Computed values

When MgZn4O5 [R-3m] (under biaxial strain of -1.5% in the (0001) plane, other dimensions fixed) is calculated with r2SCAN meta-GGA, the energy relative to the unstrained cell is 6.319 meV/atom and the mean in-plane stress, positive in tension is -7.124 GPa.
We ran MACE-MPA-0 (machine-learned potential) on Nb4CN3 [Imm2] (+2.4% uniaxial strain along [010]) and found that its energy relative to the unstrained cell is 11.06 meV/atom and its uniaxial stress, positive in tension is 13.31 GPa.
We ran optB88-vdW on ZrBr3 [P6_3/mcm] ((11-20) plane strained biaxially by +2.4%) and found that its energy relative to the unstrained cell is 6.011 meV/atom and its mean in-plane stress, positive in tension is 1.174 GPa.
When pre-perovskite PbTiO3 [I4/m] (-2.25% biaxial strain in the (110) plane, other dimensions held) is calculated with DFT (PBE), the energy relative to the unstrained cell is 9.465 meV/atom and the mean in-plane stress, positive in tension is -4.708 GPa.
When LaAgSTe [P21/c] (-0.8% biaxial strain in the (010) plane) is calculated with MACE-MPA-0 (machine-learned potential), the energy relative to the unstrained cell is 0.890 meV/atom and the mean in-plane stress, positive in tension is -0.702 GPa.
We ran DFT (PBEsol) on TaNb2N3 [R32] (-3% biaxial strain in the (0001) plane) and found that its energy relative to the unstrained cell is 51.19 meV/atom and its mean in-plane stress, positive in tension is -26.66 GPa.
When La2CoNiSe6 [R-3] (+3% shear strain between [1-100] and [0001]) is calculated with SevenNet-l3i5 (machine-learned potential), the energy relative to the unstrained cell is 0.835 meV/atom and the shear stress is 0.421 GPa.
When InGa4As2Sb3 [I-4m2] ((001) plane strained biaxially by +2.4%) is calculated with PET-OMAD-S+D3(BJ) (machine-learned potential), the energy relative to the unstrained cell is 6.451 meV/atom and the mean in-plane stress, positive in tension is 1.617 GPa.
When Mg4HfTiO8 [P222_1] (under biaxial strain of +2.4% in the (001) plane, other dimensions fixed) is calculated with r2SCAN meta-GGA, the energy relative to the unstrained cell is 12.60 meV/atom and the mean in-plane stress, positive in tension is 7.589 GPa.
When TiSi [Cmmm] ((001) plane strained biaxially by +1.5%) is calculated with DFT (PBE) (remark: doubtful), the energy relative to the unstrained cell is 3.441 meV/atom.
When cubic ZnSe ((001) plane strained biaxially by -1%) is calculated with Stillinger-Weber (force field), the energy relative to the unstrained cell is 1.292 meV/atom and the mean in-plane stress, positive in tension is -0.911 GPa.
When Sn6SiO8 [P6_3mc] (uniaxial strain ε = -0.5% along [0001]) is calculated with DFT (PBE), the energy relative to the unstrained cell is 0.141 meV/atom and the uniaxial stress, positive in tension is -0.303 GPa.
When AlGaHfMoO8 [Cm] ((010) plane strained biaxially by +2.4%) is calculated with r2SCAN meta-GGA, the energy relative to the unstrained cell is 13.56 meV/atom and the mean in-plane stress, positive in tension is 7.139 GPa.
We ran SevenNet-l3i5 (machine-learned potential) on W2MoO9 [Cmmm] (under biaxial strain of +3.6% in the (001) plane, other dimensions fixed) and found that its energy relative to the unstrained cell is 48.88 meV/atom and its mean in-plane stress, positive in tension is 13.01 GPa.
When CoTa2O6 [C2/m] (-2.4% biaxial strain in the (001) plane) is calculated with CHGNet 0.3.0 (machine-learned potential), the energy relative to the unstrained cell is 8.959 meV/atom and the mean in-plane stress, positive in tension is -4.699 GPa.
We ran PET-OMat-S (machine-learned potential) on spinel HgCr2S4 (uniaxial strain ε = -1% along [110]) and found that its energy relative to the unstrained cell is 0.481 meV/atom and its uniaxial stress, positive in tension is -0.891 GPa.